Computed values

[vdW-DF3-opt2] tetragonal CaIrCoSi2 [I-4m2, no. 119]: density of states within about 0.2 eV of the Fermi level = 0.342 states/eV per atom
[MACE-MPA-0 (machine-learned potential)] orthorhombic VNbC2 [Pmm2, no. 25]: shear modulus (Hill average) = 98.63 GPa, Young's modulus (Hill average) = 268.5 GPa, Poisson's ratio (Hill average) = 0.361, longitudinal speed of sound in a polycrystal = 8.298 km/s, transverse speed of sound in a polycrystal = 3.871 km/s, elastic Debye temperature = 591.0 K